Simulation summary

crystal; case; theory; remark; ¹⁷O NMR quadrupolar coupling parameter C_Q [MHz]; asymmetry η_Q of the quadrupole coupling tensor
amorphous InGaZnO4 of low density (5.53 g/cm³); "O atom (neighbours Ga at 1.80 Å (which has 3 O), Zn at 2.20 Å (5 O), In at 2.22 Å (5 O), In at 2.40 Å (6 O); 2.51 Å from the defect) at an O vacancy (charge +2; the missing O was bonded to 2 In, 1 Ga and 1 Zn; nearest metals Ga at 2.2 Å, In at 2.3 Å, In at 2.6 Å, Zn at 3.7 Å and Zn at 3.7 Å)"; r²SCAN; "such values missed their lab check; a learned potential made the glass; includes a lasting rearrangement of the glass"; 5.47; 0.26